Calculated properties

ωB97M-V with measured sublimation enthalpies and rev-vdW-DF2's formation energy of the solid predicts that the deposition of MoSi2(s) from MoI4(g) and 8 SiH3Cl(g), releasing 4 SiCl2(g), 2 SiI2(g) and 12 H2(g) (remark: this method missed its lab check) has a Δ_rH(298 K) of 3.75 eV.